First-principles data

the In2GaTe3(100) surface [I4/mmm, tetragonal] (8.6 Å thick film) was studied in DFT (LDA) (remark: doubtful: it includes the strain energy of another functional's geometry), where its surface energy equals 0.4 J/m².